First-principles data

With DD-RSH-CAM, we obtain for MgLi2S2 in No. 186 a theoretical energy by which the lowest direct gap exceeds the band gap with the DD-RSH-CAM functional of 0.00 eV.

Calculations on ZnCdBa4P4 in No. 4 with DD-RSH-CAM with spin-orbit coupling yield a theoretical energy by which the lowest direct gap exceeds the band gap with the DD-RSH-CAM functional of 0.00 eV.

With DD-RSH-CAM with spin-orbit coupling, we obtain for BiTeF in P63mc a theoretical energy by which the lowest direct gap exceeds the band gap with the DD-RSH-CAM functional of 0.28 eV.

Calculations on CaZn2N2 in P63/mmc with DD-RSH-CAM with spin-orbit coupling yield a theoretical energy by which the lowest direct gap exceeds the band gap with the DD-RSH-CAM functional of 0.00 eV.

With DD-RSH-CAM with spin-orbit coupling, we obtain for ordered Cd0.5Zn0.5S in No. 33 a theoretical energy by which the lowest direct gap exceeds the band gap with the DD-RSH-CAM functional of 0.00 eV.

With DD-RSH-CAM with spin-orbit coupling, we obtain for MgK4Te3O12 in No. 166 a theoretical energy by which the lowest direct gap exceeds the band gap with the DD-RSH-CAM functional of 0.32 eV.

Calculations on Cs2GeP2 in No. 72 with DD-RSH-CAM with spin-orbit coupling yield a theoretical energy by which the lowest direct gap exceeds the band gap with the DD-RSH-CAM functional of 0.48 eV.

Calculations on Tl2TeBr6 in I4/m with DD-RSH-CAM with spin-orbit coupling yield a theoretical energy by which the lowest direct gap exceeds the band gap with the DD-RSH-CAM functional of 0.20 eV.

Calculations on indium(I) bromide (InBr) in No. 221 with DD-RSH-CAM with spin-orbit coupling yield a theoretical energy by which the lowest direct gap exceeds the band gap with the DD-RSH-CAM functional of 0.05 eV.

Calculations on Hg2As3Br in C2/c with DD-RSH-CAM with spin-orbit coupling yield a theoretical energy by which the lowest direct gap exceeds the band gap with the DD-RSH-CAM functional of 0.41 eV.

With DD-RSH-CAM with spin-orbit coupling, we obtain for BaZn2P2 in Pnma a theoretical energy by which the lowest direct gap exceeds the band gap with the DD-RSH-CAM functional of 0.00 eV.